Simulation summary

| Crystal | Space group | Case | Method | Remark | Result |
|---|---|---|---|---|---|
| P21/c monoclinic phase of HfO2 with Lu dopants at 6.25% of cation sites and charge-neutralizing O vacancies at 1.56% of sites | - | epitaxially strained to the (001) plane of the polar phase at -2% biaxial strain, in its own lowest-energy orientation, single Hf30Lu2O63 SQS | r2SCAN+rVV10 | - | mass per unit volume 10.406 g/cm^3; effective polar phonon frequency 362 1/cm |
| solid C7H16BN (SMILES [BH3-][N+]12CCC(CC1)CC2) | - | molecular crystal, space group P213, 4 formula units per primitive cell | rev-vdW-DF2 | - | volumetric mass density 1.080 g/cm^3; lattice constant 9.163 Å; lowest zone-center optical phonon frequency 35 1/cm |
| Al | Fm-3m | randomly placed Nb atoms on Al sites, defect-to-lattice-site ratio 5.8:100 | PBEsol | - | mass per unit volume 3.16 g/cm^3; (V − V_perfect)/V_perfect at equal number of lattice sites (uncertainty ≥ 0.5 pp) -0.1 % |
| solid C12H36ClN2SbSi4 (SMILES C[Si](C)(C)[N]([Sb]([Cl])[N]([Si](C)(C)C)[Si](C)(C)C)[Si](C)(C)C) | - | molecular solid, P21/c, 4 f.u. per primitive cell | rev-vdW-DF2 | - | volumetric mass density 1.403 g/cm^3; lattice parameter along the unique axis 23.649 Å |
| crystalline W(C5H4tBu)2Cl2 | - | molecular crystal, space group P21, hypothetical packing copied from the Mo analogue | rev-vdW-DF2 | - | volumetric mass density 1.908 g/cm^3; lattice parameter along the unique axis 10.434 Å; lowest zone-center optical phonon frequency 25 1/cm |
| P21/c ZrO2 with 6.25% of the cations replaced by Ba and 12.5% by Ta | - | zero pressure, one Zr26Ta4Ba2O64 SQS | r2SCAN+rVV10 | - | mass per unit volume 6.396 g/cm^3; effective polar phonon frequency 316 1/cm |
| Rh | Fm-3m | randomly placed Re atoms on Rh sites, defect-to-lattice-site ratio 12.0:100 | PBEsol | - | mass per unit volume 13.8 g/cm^3; (V − V_perfect)/V_perfect at equal number of lattice sites (uncertainty ≥ 0.5 pp) 0.8 % |
| P21/c monoclinic phase of Hf0.5Zr0.5O2 with Ag dopants at 6.25% of cation sites and charge-neutralizing O vacancies at 4.69% of sites | - | zero pressure, one Hf15Zr15Ag2O61 SQS | r2SCAN+rVV10 | - | mass per unit volume 7.808 g/cm^3; effective polar phonon frequency 345 1/cm |
| HfN | Fm-3m | randomly placed Cu atoms on Hf sites, defect-to-lattice-site ratio 12.0:100, corresponding to 24% of the hafnium positions | PBEsol | the lattice partly rebuilt itself on relaxing; not fully relaxed | mass per unit volume 11.9 g/cm^3; (V − V_perfect)/V_perfect at equal number of lattice sites (uncertainty ≥ 0.5 pp) 1.2 % |
| Mo | Im-3m | randomly placed S atoms on Mo sites, 6.0 per 100 lattice sites | PBEsol | - | mass per unit volume 10.2 g/cm^3; (V − V_perfect)/V_perfect at equal number of lattice sites (uncertainty ≥ 0.5 pp) -1.2 % |
| NiSi | Pnma | randomly placed Mg atoms on Si sites, defect-to-lattice-site ratio 3.1:100, corresponding to 6% of the silicon positions | PBEsol | - | mass per unit volume 6.01 g/cm^3; (V − V_perfect)/V_perfect at equal number of lattice sites (uncertainty ≥ 0.5 pp) 1.0 % |
| Ta | Im-3m | randomly placed Nb atoms on Ta sites, defect-to-lattice-site ratio 25.0:100 | PBEsol | - | mass per unit volume 15.0 g/cm^3; (V − V_perfect)/V_perfect at equal number of lattice sites (uncertainty ≥ 0.5 pp) 0.3 % |